Simulation summary

According to HISS, the (010) surface of Sn3GeSi2 in Cm (4.2 Å film, hydrogen-capped) (remark: doubtful: this k-mesh is coarse for a metal) has an electron affinity (EA) of 2.74 eV.
At the vdW-DF-C09 level, YSc2WHf3N8 in C2/m (remark: doubtful: it includes the strain energy of another functional's geometry) shows a ΔH_mix relative to Sc₃WHf₃N₈ (R3̄m) and Y₃WHf₃N₈ (R3̄m) of 17.82 meV/atom.
At the PBEsol level, FrLiPo in P4/nmm shows a lowest zone-centre optic mode frequency (negative when imaginary) of 35.51 1/cm.
According to PET-MAD-S 1.6 (machine-learned potential), TiPdZn₂ in F4̄3m has an arithmetic mean of the Voigt and Reuss shear moduli of 39.19 GPa, a polycrystalline Young's modulus (Hill) of 107.0 GPa, an elastic stiffness c11 of 152.1 GPa, an elastic stiffness c12 of 122.9 GPa, an elastic stiffness c44 of 73.99 GPa and a ν (Hill average) of 0.365.
At the r²SCAN level, the (110) surface of B2 HfRu in Pm-3m (18.1 Å film) shows an average nearest-neighbor distance of 2.743 Å, a geometric slab thickness excluding atomic radii of 16.00 Å and a shortest interatomic distance of 2.632 Å.
At the r²SCAN level, Cu₂CdSiS₃Se in Cm shows a ΔHf of -0.61 eV/atom.
According to r²SCAN, the (110) facet of Sc₄RhGa₃ in P4/mmm (11.6 Å slab) (remark: doubtful) has a mean density of states in a window of roughly ±0.2 eV centred on EF of 0.619 states/eV per atom.
At the HSE03 level, a neutral Pd-on-Mg antisite in MgZrPdCu in F-43m (32-atom cell) shows a mean density of states in a window of roughly ±0.4 eV centred on EF of 0.620 states/eV per atom.